First-principles data

formula, symmetry, case, method, remark, result, experiment
MgBe3Se4, "P-43m, no. 215", -3% (001) biaxial strain, rSCAN, -, cell volume per atom 19 Å³ per atom, -
Mg2HgZnS4, "I-42m, no. 121", [100]–[001] shear strain: +0.75%, HSE06 hybrid DFT, -, m_e* 0.22 mₑ, -
HgZn2Cd2STe4, "P1, no. 1", -, PET-OMat-S (machine-learned potential), -, cell volume per atom 31 Å³ per atom, -
cubic perovskite potassium manganese chloride, -, "-3% biaxial strain in (111), no Poisson relaxation", r2SCAN+rVV10, doubtful, hole effective mass m_h* harmonically averaged over directions 1.100 mₑ, -
Nb3W3Mo2, "Cmm2, no. 35", +3% uniaxial strain parallel to [100], SevenNet-l3i5 (machine-learned potential), -, energy relative to the unstrained structure 7.707 meV atom⁻¹; stress along the uniaxial loading direction (positive for tension) 4.820 GPa, -
Hf2TaTe6, C2/m, -, rev-vdW-DF2, -, E_f -0.6 eV/atom, -
CaIrO3-type aluminum oxide, -, -, r2SCAN meta-GGA, -, theoretical E_g 5.6 eV, "Al2O3 (α, R-3c): band gap = 8.8 eV (direct)"
Mn2PdAu3, "Cmmm, no. 65", -, DFT (PBEsol), -, length of lattice vector a 3.954 angstrom; lattice constant b 12.03 angstrom; c lattice constant 3.920 angstrom; crystallographic density D_x 14.38 g/cc; average nearest-neighbor distance 2.784 angstrom, -